hydrogenated amorphous silicon, with 10% H (modelled as H12Si108), one NH3 molecule, at one cell's lowest site, centred 2.64 Å from the nearest atom of the undisturbed glass, closest contact H to H 1.87 Å, at rest
functional: r2SCAN+rVV10
remark: a learned potential made the glass; bonds of the glass change; counted from a lower form of the glass
harmonic wavenumber of the guest with the glass held still (highest mode): 3400 cm-1
harmonic wavenumber of the guest with the glass held still (2nd highest mode): 3360 cm-1
harmonic wavenumber of the guest with the glass held still (3rd highest mode): 3280 cm-1
harmonic wavenumber of the guest with the glass held still (4th highest mode): 1590 cm-1
harmonic wavenumber of the guest with the glass held still (5th highest mode): 1560 cm-1
harmonic wavenumber of the guest with the glass held still (6th highest mode): 1320 cm-1

organosilicate glass (SiCOH) with two methyl groups to three Si (modelled as Si27C18O45H54), one H2 molecule, at one cell's bottleneck, centred 1.58 Å from the nearest atom of the undisturbed glass, closest contact H to H 2.11 Å, at the transition state
functional: r2SCAN+rVV10
remark: the glass is a bond-switching model
harmonic wavenumber of the guest with the glass held still (highest mode): 4390 cm-1
harmonic wavenumber of the guest with the glass held still (2nd highest mode): 400 cm-1
harmonic wavenumber of the guest with the glass held still (3rd highest mode): 290 cm-1
harmonic wavenumber of the guest with the glass held still (4th highest mode): 250 cm-1
harmonic wavenumber of the guest with the glass held still (5th highest mode): 190 cm-1

hydrogenated amorphous silicon carbonitride (a-SiCN:H, 21 at.% H, Si46N32C26H28 cell), one triplet O2 molecule, at rest in the lowest-energy site of one cell, centered 2.13 Å from the nearest atom of the pristine glass, shortest contact O–H 2.39 Å
functional: r2SCAN+rVV10
remark: the glass is a bond-switching model; bonds of the glass change; the search can miss sites where the gas takes an electron or reacts; for the intact gas, which may also react with the glass
harmonic wavenumber of the guest with the glass held still (highest mode): 1560 cm-1
harmonic wavenumber of the guest with the glass held still (2nd highest mode): 130 cm-1
harmonic wavenumber of the guest with the glass held still (3rd highest mode): 110 cm-1
harmonic wavenumber of the guest with the glass held still (4th highest mode): 80 cm-1
harmonic wavenumber of the guest with the glass held still (5th highest mode): 60 cm-1
harmonic wavenumber of the guest with the glass held still (6th highest mode): 30 cm-1

low-density amorphous form of SiO2, one H2 molecule, at rest in the lowest-energy site of one cell, centered 3.14 Å from the nearest atom of the pristine glass, shortest contact H–O 2.87 Å
functional: r2SCAN+rVV10
remark: the glass is a bond-switching model
harmonic wavenumber of the guest with the glass held still (highest mode): 4360 cm-1
harmonic wavenumber of the guest with the glass held still (2nd highest mode): 220 cm-1
harmonic wavenumber of the guest with the glass held still (3rd highest mode): 190 cm-1
harmonic wavenumber of the guest with the glass held still (4th highest mode): 160 cm-1
harmonic wavenumber of the guest with the glass held still (5th highest mode): 140 cm-1

amorphous organosilicate dielectric (SiCOH) with a CH2 bridge fraction of 0.25 (model composition Si32C16O48H32), one HCl molecule, saddle-point configuration at one model cell's migration bottleneck, inside a ring containing 9 Si, 3 C and 6 O, centre 0.81 Å from the nearest atom of the guest-free glass, minimum guest–host distance 1.61 Å (H–O)
functional: r2SCAN+rVV10
remark: the glass is a bond-switching model; the top is approximate, as no saddle converged
harmonic wavenumber of the guest with the glass held still (highest mode): 2410 cm-1
harmonic wavenumber of the guest with the glass held still (2nd highest mode): 720 cm-1
harmonic wavenumber of the guest with the glass held still (3rd highest mode): 480 cm-1
harmonic wavenumber of the guest with the glass held still (4th highest mode): 230 cm-1
harmonic wavenumber of the guest with the glass held still (5th highest mode): 200 cm-1

amorphous SiOCN containing 11 atomic percent hydrogen (modeled as Si40O40N18C10H14), one CH4 molecule, at one cell's bottleneck, in a ring of 8 Si, 1 C, 2 N and 5 O atoms, centred 2.04 Å from the nearest atom of the undisturbed glass, closest contact H to H 1.89 Å, at the transition state
functional: r2SCAN+rVV10
remark: the glass is a bond-switching model
harmonic wavenumber of the guest with the glass held still (13th highest mode): 270 cm-1
harmonic wavenumber of the guest with the glass held still (14th highest mode): 240 cm-1

amorphous Si42C10O64 cell representing H-free SiOC with 9 at.% C, one H2 molecule, at rest in the lowest-energy site of one cell, centered 2.92 Å from the nearest atom of the pristine glass, shortest contact H–O 2.63 Å
functional: r2SCAN+rVV10
remark: the glass is a bond-switching model
harmonic wavenumber of the guest with the glass held still (highest mode): 4350 cm-1
harmonic wavenumber of the guest with the glass held still (2nd highest mode): 330 cm-1
harmonic wavenumber of the guest with the glass held still (3rd highest mode): 260 cm-1
harmonic wavenumber of the guest with the glass held still (4th highest mode): 210 cm-1
harmonic wavenumber of the guest with the glass held still (5th highest mode): 190 cm-1

borophosphosilicate glass (Si28B6P4O75, B:P:Si = 3:2:14), one HF molecule, at rest in the lowest-energy site of one cell, centered 2.52 Å from the nearest atom of the pristine glass, shortest contact H–O 1.61 Å
functional: r2SCAN+rVV10
remark: the glass is a bond-switching model; for the intact gas, which may also react with the glass
harmonic wavenumber of the guest with the glass held still (highest mode): 3450 cm-1
harmonic wavenumber of the guest with the glass held still (2nd highest mode): 760 cm-1
harmonic wavenumber of the guest with the glass held still (3rd highest mode): 740 cm-1
harmonic wavenumber of the guest with the glass held still (4th highest mode): 200 cm-1
harmonic wavenumber of the guest with the glass held still (5th highest mode): 90 cm-1
harmonic wavenumber of the guest with the glass held still (6th highest mode): 40 cm-1

hydrogenated amorphous carbon (a-C:H, 36 at.% H, C96H54 cell), one Ar atom, at rest in the lowest-energy site of one cell, centered 2.8 Å from the nearest atom of the pristine glass, shortest contact Ar–H 2.80 Å
functional: r2SCAN+rVV10
remark: the glass is a bond-switching model
harmonic wavenumber of the guest with the glass held still (highest mode): 70 cm-1
harmonic wavenumber of the guest with the glass held still (2nd highest mode): 50 cm-1
harmonic wavenumber of the guest with the glass held still (3rd highest mode): 40 cm-1

amorphous Al2O3, one Ar atom, at one cell's bottleneck, in a ring of 6 Al and 6 O atoms, centred 0.88 Å from the nearest atom of the undisturbed glass, closest contact Ar to Al 2.22 Å, at the transition state
functional: r2SCAN+rVV10
remark: a learned potential made the glass; bonds of the glass change; a lower path may be missing
harmonic wavenumber of the guest with the glass held still (highest mode): 350 cm-1
harmonic wavenumber of the guest with the glass held still (2nd highest mode): 270 cm-1

amorphous Si4O5N2, one CO2 molecule, at one cell's lowest site, centred 2.7 Å from the nearest atom of the undisturbed glass, closest contact C to O 2.74 Å, at rest
functional: r2SCAN+rVV10
remark: a learned potential made the glass; for the intact gas, which may also react with the glass
harmonic wavenumber of the guest with the glass held still (7th highest mode): 110 cm-1
harmonic wavenumber of the guest with the glass held still (8th highest mode): 100 cm-1
harmonic wavenumber of the guest with the glass held still (9th highest mode): 70 cm-1

amorphous AlN network, one N2 molecule, at rest in the lowest-energy site of one cell, centered 1.93 Å from the nearest atom of the pristine glass, shortest contact N–Al 2.11 Å
functional: r2SCAN+rVV10
remark: a learned potential made the glass; bonds of the glass change; for the intact gas, which may also react with the glass; the gas is partly an ion, which semilocal DFT favours
harmonic wavenumber of the guest with the glass held still (highest mode): 2320 cm-1
harmonic wavenumber of the guest with the glass held still (2nd highest mode): 330 cm-1
harmonic wavenumber of the guest with the glass held still (3rd highest mode): 320 cm-1
harmonic wavenumber of the guest with the glass held still (4th highest mode): 290 cm-1
harmonic wavenumber of the guest with the glass held still (5th highest mode): 250 cm-1
harmonic wavenumber of the guest with the glass held still (6th highest mode): 190 cm-1

hydrogenated amorphous silicon carbonitride (a-SiCN:H, 39 at.% H, Si36N22C28H54 cell), one CH4 molecule, at the saddle point, passing through a ring of 12 Si, 5 C and 7 N at one cell's bottleneck, centered 1.4 Å from the nearest atom of the glass before gas insertion, closest approach H to H 1.85 Å
functional: r2SCAN+rVV10
remark: the glass is a bond-switching model
harmonic wavenumber of the guest with the glass held still (7th highest mode): 1360 cm-1
harmonic wavenumber of the guest with the glass held still (8th highest mode): 1360 cm-1
harmonic wavenumber of the guest with the glass held still (9th highest mode): 1340 cm-1
harmonic wavenumber of the guest with the glass held still (10th highest mode): 670 cm-1
harmonic wavenumber of the guest with the glass held still (11th highest mode): 470 cm-1
harmonic wavenumber of the guest with the glass held still (12th highest mode): 370 cm-1

amorphous ZrO2 network, one Ne atom, at rest in the lowest-energy site of one cell, centered 2.37 Å from the nearest atom of the pristine glass, shortest contact Ne–O 2.44 Å
functional: r2SCAN+rVV10
remark: a learned potential made the glass
harmonic wavenumber of the guest with the glass held still (highest mode): 250 cm-1
harmonic wavenumber of the guest with the glass held still (2nd highest mode): 180 cm-1
harmonic wavenumber of the guest with the glass held still (3rd highest mode): 100 cm-1

Si44N62H26 supercell representing amorphous SiN:H with 20 at% H, one Xe atom, at rest in the lowest-energy site of one cell, centered 2.17 Å from the nearest atom of the pristine glass, shortest contact Xe–H 2.53 Å
functional: r2SCAN+rVV10
remark: the glass is a bond-switching model
harmonic wavenumber of the guest with the glass held still (highest mode): 120 cm-1
harmonic wavenumber of the guest with the glass held still (2nd highest mode): 90 cm-1
harmonic wavenumber of the guest with the glass held still (3rd highest mode): 50 cm-1

amorphous Si3N4 network, one Kr atom, saddle-point configuration in one cell's bottleneck window, ringed by 5 Si and 5 N, centered 1.85 Å from the nearest glass atom before guest insertion, minimum Kr–Si separation 2.23 Å
functional: r2SCAN+rVV10
remark: a learned potential made the glass; bonds of the glass change; a lower path may be missing
harmonic wavenumber of the guest with the glass held still (highest mode): 340 cm-1
harmonic wavenumber of the guest with the glass held still (2nd highest mode): 270 cm-1

a-SiO2 with OH:Si = 1:6 (Si36O75H6 cell), one N2 molecule, TS geometry at one supercell's bottleneck, centred 0.96 Å from the nearest atom of the empty host, with a closest N–H contact of 2.12 Å
functional: r2SCAN+rVV10
remark: the glass is a bond-switching model; the barrier is only a lower bound for its path
harmonic wavenumber of the guest with the glass held still (highest mode): 2500 cm-1
harmonic wavenumber of the guest with the glass held still (2nd highest mode): 240 cm-1
harmonic wavenumber of the guest with the glass held still (3rd highest mode): 220 cm-1
harmonic wavenumber of the guest with the glass held still (4th highest mode): 120 cm-1
harmonic wavenumber of the guest with the glass held still (5th highest mode): 90 cm-1